Calculated properties

r²SCAN gives MgNbPtCu in F-43m, #216 a number of 4d electrons per niobium atom in filled states of 4.6, a normalized first moment of the occupied Nb 4d projected density of states about EF of -2.48 eV, a number of 5d electrons per platinum atom in filled states of 9.0, a normalized first moment of the occupied Pt 5d projected density of states about EF of -4.06 eV, a number of 3d electrons per copper atom in filled states of 9.7 and a normalized first moment of the occupied Cu 3d projected density of states about EF of -2.94 eV. r²SCAN gives Pd3Ag2Ga in Cmmm a bare Drude plasma energy of 5.57 eV, a minimum unscreened plasma energy over polarizations of 4.82 eV, a −Re(ε)/Im(ε) at a wavelength of 633 nm of 0.54, a percentage of solar radiation absorbed by an opaque slab of 34 %, a daylight transmission at 10 nm thickness of 31 % and a hyperbolic spectral bandwidth Δ(ħω) of 0.00 eV.